Computed values

Task: estimate the r2SCAN+rVV10 with HSE06 band edges result for a Ta5Si3(110) contact on ZnO2H2(001) (remark: this method failed a lab check: a barrier's change between two metals on one substrate).
Answer: Schottky barrier Φn 0.492 eV and Schottky barrier Φp 4.43 eV

Task: estimate the r2SCAN+rVV10 with HSE06 band edges result for a TiN(100) contact on B6As(10-11) (remark: this method failed a lab check: a barrier's change between two metals on one substrate).
Answer: Schottky barrier Φn 2.04 eV and Schottky barrier Φp 1.35 eV

Q: What does r2SCAN+rVV10 with HSE06 band edges give for a Pd(110) contact on LaYO3(100) (remark: this method failed a lab check: a barrier's change between two metals on one substrate)?
A: The Schottky barrier Φn is 3.64 eV and the Schottky barrier Φp is 2.72 eV.

Q: What does r2SCAN+rVV10 with HSE06 band edges give for a Nd(0001) contact on CaZnF4(101), lattice match 2 (remark: this method failed a lab check: a barrier's change between two metals on one substrate; 4f levels left out)?
A: The Schottky barrier Φn is 0.850 eV and the Schottky barrier Φp is 6.97 eV.

Q: What does r2SCAN+rVV10 with HSE06 band edges give for Fm-3m Rh(110) on Pmc21 AlInN2(100) [wurtzite (11-20)] (remark: this method failed a lab check: a barrier's change between two metals on one substrate)?
A: The Schottky barrier Φn is 0.862 eV and the Schottky barrier Φp is 1.65 eV.

Q: What does r2SCAN+rVV10 with HSE06 band edges give for Ru(0001) on Ga2O3(0001) (corundum structure)?
A: The Schottky barrier Φn is 1.53 eV.

Q: What does r2SCAN+rVV10 with HSE06 band edges give for an Au(111) contact on Cu3TaS4(110) (remark: this method failed a lab check: a barrier's change between two metals on one substrate)?
A: The Schottky barrier Φn is 1.79 eV and the Schottky barrier Φp is 1.06 eV.

Task: estimate the r2SCAN+rVV10 with HSE06 band edges result for C2/m CuAl(10-1) on P-1 In4Sn3O12(001) (remark: this method failed a lab check: a barrier's change between two metals on one substrate).
Answer: Schottky barrier Φn -0.958 eV and Schottky barrier Φp 3.74 eV

Task: estimate the r2SCAN+rVV10 with HSE06 band edges result for Cr(110) on YPO4(100) (zircon structure).
Answer: Schottky barrier Φn 3.31 eV

Task: estimate the r2SCAN+rVV10 with HSE06 band edges result for the HfSiO4(100)/Pt(111) interface.
Answer: Schottky barrier Φn 3.47 eV

Task: estimate the r2SCAN with HSE06 band edges result for Lu3Si5 on top of AlGaAs2(110) (remark: this method failed a lab check: a barrier's change between two contacts on one III–V crystal; this method failed a lab check: a barrier's change between two nitrides or other such compounds on Si or Ge).
Answer: Schottky barrier Φn 0.761 eV and Schottky barrier Φp 0.978 eV

Task: estimate the r2SCAN+rVV10 with HSE06 band edges result for a TiN(100) contact on LuNiSb(100), lattice match 4 (remark: this method failed a lab check: a barrier's change between two metals on one substrate).
Answer: Schottky barrier Φn 0.275 eV and Schottky barrier Φp 0.0694 eV